Calculated properties

With HSE06, we obtain for a slab cut parallel to the (001) plane of La-Au-Ag compound La2Au4Ag3 (≈7-Å-thick layer with the outermost Au substituted by Cu, indices in the ordered crystal's lattice basis) a vacuum work function of 3.33 eV. With PET-OMat-S (machine-learned potential), we obtain for a neutral Se-on-Ir antisite in La8Ir3Te4Se (R-3m) (32-atom cell, from the pure elements) a defect formation energy of -2.71 eV. Calculations on the Mg-Ni compound MgNi3 (P63/mmc, No. 194) with SevenNet-l3i5 (machine-learned potential) yield an atomic volume of 12.1 A^3/atom. Calculations on SnZnGe2O6 (C2/c) with HISS yield a calculated lowest direct band-gap energy E_dir of 3.822 eV. With LDA, we obtain for a neutral As monovacancy (site 2 of 7) in ordered In0.375Al0.625P0.125As0.875 (Pm, No. 6) (cell size N_atoms = 32) a calculated widest DOS gap near the Fermi level EF of 0.292 eV and a calculated energy gap between occupied and unoccupied states of 0.000 eV. With r²SCAN, we obtain for Rh on the Mg site in MgSiO3 ilmenite (1 out of 14) a ΔE_sub of 6.74 eV. Calculations on a neutral Hg monovacancy (site 7 of 7) in Hg7Se2Te5 (Cm, No. 8) (cell size N_atoms = 42) with r²SCAN yield a calculated energy gap between occupied and unoccupied states of 0.000 eV. With RS-DDH, we obtain for Re2SSe3 (P-1) a calculated widest DOS gap near the Fermi level EF of 1.500 eV and a calculated energy gap between occupied and unoccupied states of 1.500 eV. With HSE06, we obtain for the (001) surface of Pd4Te (P-421c) (8.6 Å film) (remark: doubtful: it includes the strain energy of another functional's geometry) a surface energy γ of 1.20 J m-2. With HSE06, we obtain for Au substituting for Sc in zircon-type ScVO4 (I41/amd) (1 in 6) a lattice constant a of 6.710 Å, a c of 6.241 Å, a mean dopant-site bond length (CN = 8) of 2.366 Å and a change in cell volume per atom of 0.403 %. With LDA, we obtain for Pd substituting for Cu in TiCu2 (Fd-3m) (1 in 16) a near-Fermi-level density of states (DOS, window half-width ≈ 0.4 eV) of 1.186 states/eV per atom, a DOS spin polarization near EF of 31.91 %, a total spin moment per cell of 11.8 μ_B and a largest atomic spin magnetic moment of 1.201 μ_B. Calculations on TiTa2Ge6 (titanium tantalum germanide) (C222, No. 21) with v2-sregTM yield a calculated E_gap of 0.00 eV. Calculations on a neutral Au-on-Pd antisite defect in Cr-Pd-Au compound CrPdAu2 (P4/mmm, No. 123) (cell size N_atoms = 32) with r²SCAN yield a near-Fermi-level density of states (DOS, window half-width ≈ 0.4 eV) of 0.570 states/eV per atom, a DOS spin polarization near EF of 73.18 %, a total spin moment per cell of 34.69 μ_B and a largest atomic spin magnetic moment of 3.913 μ_B. With TASK, we obtain for the Mn-Fe-Co-Ni compound MnFe3Co4Ni8 (Pmm2, No. 25) a near-Fermi-level density of states (DOS, window half-width ≈ 0.4 eV) of 0.633 states/eV per atom, a DOS spin polarization near EF of -58.39 % and a largest atomic spin magnetic moment of 3.715 μ_B. With PET-OMAD-S (machine-learned potential), we obtain for the (100) surface of CdSbSe2I (C2/m) (13.5 Å film) a surface energy γ of 0.23 J m-2. Calculations on a neutral La-on-Ca antisite defect in Ba-Ca-La-Ag compound BaCa2LaAg4 (R-3m, No. 166) (cell size N_atoms = 32) with HSEsol yield a near-Fermi-level density of states (DOS, window half-width ≈ 0.4 eV) of 0.610 states/eV per atom. With r²SCAN, we obtain for Ba2AuSe (Cmcm) a lattice constant a of 4.593 Å, a unit-cell parameter b of 25.79 Å, a c of 4.805 Å, a ρ_calc of 6.425 g/cc, an average nearest-neighbor distance of 3.218 Å and a smallest interatomic separation of 3.092 Å. Calculations on a (001)-oriented surface of Ni8Sb (nickel antimonide) (I4/mmm, No. 139) (slab thickness = 5.4 Å) with PBEsol yield a magnetization M of 0.40 μB/atom. With r²SCAN, we obtain for a neutral Se monovacancy in YScCSe (P63mc, No. 186) (vs. pure elements, 32 atoms/cell) a defect formation energy of 4.25 eV. Calculations on a (001)-oriented surface of Nb-Mo compound NbMo2 (I4/mmm, No. 139) (slab thickness = 9.5 Å) with r²SCAN yield a near-Fermi-level density of states (DOS, window half-width ≈ 0.2 eV) of 1.575 states/eV per atom. Calculations on Ge on the Al site (2-fold site) in Rh-Al compound RhAl5 (I4/mcm, No. 140) (1 out of 20) with PBEsol yield a near-Fermi-level density of states (DOS, window half-width ≈ 0.4 eV) of 0.310 states/eV per atom. Calculations on a (010)-oriented surface of Mg-Rh-In compound MgRh3In2 (Cmmm, No. 65) (slab thickness = 6.7 Å) with v2-sregTM yield a near-Fermi-level density of states (DOS, window half-width ≈ 0.2 eV) of 0.558 states/eV per atom. With optPBE-vdW, we obtain for neutral O in an interstitial position in Sc-Ir-Sn compound Sc3Ir2Sn (P4/mmm, No. 123) (cell size N_atoms = 24) a near-Fermi-level density of states (DOS, window half-width ≈ 0.4 eV) of 0.446 states/eV per atom. Calculations on a (11-20)-oriented surface of LiSrP (lithium strontium phosphide) (P-6m2, No. 187) (slab thickness = 10.6 Å) with r²SCAN yield an electron affinity of 2.41 eV.